DFT results

Q: What does PBEsol give for the Rh₅Cu (110) surface (space group P4/mmm) (5.7 Å slab)?
A: The electron work function is 5.06 eV.